First-principles data

Q: What does GW (G0W0@r2SCAN) give for NiCO3 (space group R-3c)?
A: The calculated electronic band gap is 5.42 eV.

Q: What does HSE give for Pa5NpN6 (space group C2/m)?
A: The calculated electronic band gap is 0.00 eV.

Task: estimate the r²SCAN result for Ag$_2$Au$_5$Zn$_4$ intermetallic (space group #2).
Answer: calculated electronic band gap 0.00 eV

Task: estimate the HSE result for CsAlPH (space group #186).
Answer: calculated electronic band gap 2.56 eV

Q: What does r2SCAN+rVV10 give for Lu(ClO$_4$)$_3$·3H$_2$O (space group #2)?
A: The calculated electronic band gap is 6.51 eV.

Task: estimate the HSE result for the rubidium europium molybdenum oxide Rb$_5$EuMo$_4$O$_{16}$ (space group #10).
Answer: calculated electronic band gap 3.06 eV

Task: estimate the HSE result for Tl$_2$MgSiS$_4$ (space group #121).
Answer: calculated electronic band gap 1.44 eV

Task: estimate the r²SCAN result for Sr$_2$MgPt$_3$Sn$_4$ intermetallic (space group #115).
Answer: calculated electronic band gap 0.00 eV